1. HfTi3S8 (R-3m, No. 166): DFT (r2SCAN) (remark: doubtful: the cell and its end members may not have kept one structure) energy relative to the composition-weighted average of TiS2 and HfS2 in their Fd-3m forms 8.299 meV/atom